* PtNi₂IrSc₂ (C2/m): DFT (r2SCAN) average distance between Ni and its 6 nearest neighbours 2.483 Å, average distance between Pt and its 6 nearest neighbours 2.561 Å